Simulation summary

Ru(0001) + 1.3 O/nm² (adsorbed on the bare surface) (in-plane supercell area: 0.76 nm2) was studied in RPBE//r2SCAN+rVV10 (remark: r2SCAN+rVV10 missed its lab check on level shifts), where its E<sub>vac</sub> − E<sub>F</sub> equals 4.87 eV and its work function change upon surface modification equals 0.07 eV.

An O atom (bonded to 3 In and 1 Zn; 3.27 Å from the defect) at an O vacancy (charge +2; the missing O was bonded to 3 In and 1 Zn; nearest metals Zn at 1.9 Å, In at 2.3 Å, In at 2.4 Å, In at 2.6 Å and In at 3.4 Å) in amorphous In-Ga-Zn oxide (In:Ga:Zn = 3:1:2) was studied in r2SCAN meta-GGA (remark: such values missed their lab check; a learned potential made the glass; includes a lasting rearrangement of the glass), where its ¹⁷O QCC (C_Q) equals 0.68 MHz and its EFG asymmetry parameter η equals 0.45.

Within r2SCAN meta-GGA, Ti on Li's site in ferroelectric LiTaO3 (R3c) is found to have a minimum Ti–O interatomic distance in charge state -1 of 2.07 Å and a distance of the Ti atom from the lattice site, charge -1 of 0.39 Å.

Within PBE0-D3(BJ)/SMD//B3LYP-D4 with no outer waters and a literature proton hydration energy, [ZnCl<sub>3</sub>(H<sub>2</sub>O)]⁻ = [ZnCl<sub>3</sub>(OH)]²⁻ + H⁺ (aqueous) (remark: the same calculation in ωB97M-V/SMD missed its lab check; the method's mean absolute error on like measurements is 4.1 log units) is found to have an acid dissociation exponent at 25 °C of 13.9.